formula; space group; system; method; remark; result
tetragonal Ge2 N1 Sc2 Ti2; I4/mmm; (100)-oriented surface, 4.0 Å thick; r2SCAN; -; density of states N(E) averaged over approximately EF ± 0.2 eV 0.844 states/eV per atom
trigonal Co1 Pd1; P3m1; Li_Pd (site 3 of 6), doped with 16.7% lithium; MGGAC; -; "density of states N(E) averaged over approximately EF ± 0.4 eV 0.804 states/eV per atom; spin polarization near the Fermi level -62.81 %; net spin magnetization integrated over the cell 12.86 Bohr magnetons; largest atomic spin magnetic moment 2.071 Bohr magnetons"
Sr4Ca3; I4/mmm; (101) surface, 9.1 Å film; HSE06; -; vacuum work function 2.6 eV
MoNi7; Fm-3m; Ta substituting for Mo, 1 in 4; r2SCAN; -; "density of states N(E) averaged over approximately EF ± 0.4 eV 1.069 states/eV per atom; spin polarization near the Fermi level -35.31 %; net spin magnetization integrated over the cell 7.889 Bohr magnetons; largest atomic spin magnetic moment 0.951 Bohr magnetons"
Pt5Cu; P4/mmm; neutral C interstitial, 24-atom cell; r2SCAN; -; density of states N(E) averaged over approximately EF ± 0.4 eV 1.097 states/eV per atom
monoclinic Ga1 In5 N6; P2; Sn_In (site 2 of 3), 1 out of 10; SG4; -; substitution energy E_sub 0.2 eV
double perovskite Ba2CdTeO6; -; -; HSE06; -; "lattice constant a 8.362 Å; calculated density 6.938 g/cm^3; mean nearest-neighbour distance 2.162 Å; shortest interatomic distance d_min 1.920 Å"
tetragonal Au1 Fe1 Pt2; P4/mmm; (110)-oriented surface, 5.9 Å thick; PBEsol; -; vacuum work function 5.3 eV
cubic K1 Na1 O6 Ta2; Fm-3m; Pb_Na, 1 out of 4; HSE06; -; "computed width of the largest electronic gap close to EF 3.668 eV; computed E_LUMO − E_HOMO 0.000 eV"
hexagonal Ta1 Zn3; P63/mmc; Nb_Ta (site 2 of 2), 1 out of 12; vdW-DF2; doubtful: it includes the strain energy of another functional's geometry; substitution energy E_sub -0.5 eV
trigonal N2 Nb1 Ta1; P321; C_N (next to 2 Nb and 3 Ta), 1 out of 18; HSE06; -; density of states N(E) averaged over approximately EF ± 0.4 eV 0.073 states/eV per atom
rhombohedral Au6 Co2 Ga6 Ni1; R3; -; PBEsol; -; "density of states N(E) averaged over approximately EF ± 0.4 eV 0.617 states/eV per atom; ΔE_mix vs. P3m1 CoAu2Ga2 and P3m1 NiAu2Ga2 -0.565 meV/atom"